* Mn₃Pd₇ (space group C2/m, monoclinic): r²SCAN, with independent particles optical constant k of the film at 365 nm 3.04, film RI at 365 nm 2.13
* Ta₂NbSe₂S₄ (space group Cm, monoclinic): r²SCAN+rVV10 current spin polarization (I_maj − I_min)/(I_maj + I_min) 0.00 %, rms electron velocity at the Fermi level 0.90 10⁵ m/s, lowest intraband plasma frequency over all polarization directions 0.15 eV, ρλ product 277.8 10⁻¹⁶ Ω m², ρλ figure of merit along the optimum axis 143.5 10⁻¹⁶ Ω m², plasma frequency for light polarized along a 0.58 eV
* Ho2CF2 (space group P-3m1): rev-vdW-DF2 ΔE_f -2.6 eV atom⁻¹
* RaSr₃Ti₄O₁₂ (space group P4/mmm, tetragonal): r²SCANh, of the electrons alone, at long wavelengths birefringence Δn 0.002, refraction index 2.313
* zinc-blende BeSe (space group F-43m): DD-r²SCANH with spin-orbit coupling calculated energy gap 3.9 eV [observed: band gap 4.0 eV]
* MgSnP2 (space group I-42d), temperature: 300, mass of: Mg, mass: 112.4: Boltzmann equation in r²SCAN+rVV10, with Mg's mass set to 112.4 relative coherence contribution to the lattice thermal conductivity at 300 K (BTE, r2SCAN, one element's mass changed) 0.53 %, r2SCAN BTE 4ph share of heat-carrying phonon scattering at T = 300 K with mass substitution on one element 12.9 %, mean free path above which phonons carry half of the heat at 300 K (Boltzmann transport equation, r²SCAN, altered mass for one element) 370.7 nm, r2SCAN phonon thermal conductivity in the a direction at 300 K from Boltzmann transport theory with one element's mass artificially altered 23.14 W/mK, b-axis lattice thermal conductivity at 300 K (BTE, r2SCAN) with the atomic mass of one element changed 23.14 W/mK, lattice thermal conductivity along the c axis at 300 K (BTE, r2SCAN, one element's mass modified) 25.34 W/mK
* TiTaN (space group P4/nmm, tetragonal), double counting: following, bands: r2scan, kelvin: 600, wavelength: 5000: r²SCAN+DMFT at 600 K with no U on the anions, paramagnetic, from the conductivity under 0.5 eV plasma energy from the DMFT conductivity integrated up to 0.5 eV 4.49 eV
* Sr₂ZnN₂ (space group I4/mmm, tetragonal): Boltzmann equation in r²SCAN fraction of the phonon thermal conductivity carried by interband tunneling at 300 K (r2SCAN BTE) 2.59 %, ratio of κ_L in the most conductive direction to that in the least conductive at 300 K (Boltzmann transport, r²SCAN) 1.22, minimum over directions of the r2SCAN lattice thermal conductivity (LTC) at 300 K 6.69 W/mK, mean relative phonon linewidth at 300 K (BTE, r2SCAN) 2.15 %, orientation-averaged phonon thermal conductivity at 300 K from r²SCAN Boltzmann transport calculations 7.18 W/mK
* Na₂EuGeS₄ (space group I4̄2m, tetragonal): r2SCAN mass density 3.49 g/cm^3, E_hull (compound itself excluded from the hull) 70 meV per atom, atomization energy per atom 3.82 eV atom⁻¹
* V₆GaC₄ (space group Cmcm, orthorhombic): r2SCAN mass density 6.16 g/cm^3, E_hull (compound itself excluded from the hull) 50 meV per atom, atomization energy per atom 6.15 eV atom⁻¹, density of states at the Fermi energy 0.51 per eV per atom
* GaTiTaO₆ (space group P4₂nm, tetragonal): r2SCAN mass density 6.81 g/cm^3, E_hull (compound itself excluded from the hull) 24 meV per atom, atomization energy per atom 6.49 eV atom⁻¹
* Ag2GeO3 (space group Cmc21): r2SCAN volume 15 Å³ per atom
* ordered CdSn₀.₅Ge₀.₅P₂ (space group I4̄, tetragonal): a thermal average over PBEsol's bands (fitted to HSE06's) electron conductivity effective mass 0.11 m₀
* CaGaGe (space group P6₃/mmc, hexagonal): rev-vdW-DF2 calculated energy gap 0.0 eV
* NaSi₂N₃ (space group Cmc2₁, orthorhombic): Boltzmann equation in r²SCAN fraction of the phonon thermal conductivity carried by interband tunneling at 300 K (r2SCAN BTE) 0.99 %, ratio of κ_L in the most conductive direction to that in the least conductive at 300 K (Boltzmann transport, r²SCAN) 1.24, minimum principal component of κ_ph(300 K) from the BTE at the r²SCAN level 34.08 W/mK, mean relative phonon linewidth at 300 K (BTE, r2SCAN) 0.60 %, average lattice thermal conductivity at 300 K (r2SCAN) 38.74 W/mK
* AlTa₂O₆ (space group Cmmm, orthorhombic): r²SCAN0 static dielectric constant ε_0 25